Simulation summary

Q: What does r²SCAN give for a rhenium-on-niobium substitution (ReNb) in ferroelectric lithium metaniobate (space group R3c, No. 161)?
A: The distance from the Re atom to its nearest neighbour, O (charge +2) is 1.78 Å, the displacement of the Re atom from the lattice site (charge +2) is 0.07 Å, the distance from the Re atom to its nearest neighbour, O (charge +1) is 1.78 Å, the displacement of the Re atom from the lattice site (charge +1) is 0.07 Å, the distance from the Re atom to its nearest neighbour, O (charge 0) is 1.88 Å and the displacement of the Re atom from the lattice site (charge 0) is 0.09 Å.

Q: What does r²SCAN give for a rhenium-on-hafnium substitution (ReHf) in ordered Hf0.5Zr0.5O2 (space group P-1, No. 2) (chemically ordered alloy)?
A: The distance from the Re atom to its nearest neighbour, O (charge -1) is 2.02 Å, the displacement of the Re atom from the lattice site (charge -1) is 0.21 Å, the distance from the Re atom to its nearest neighbour, O (charge -3) is 2.05 Å and the displacement of the Re atom from the lattice site (charge -3) is 0.66 Å.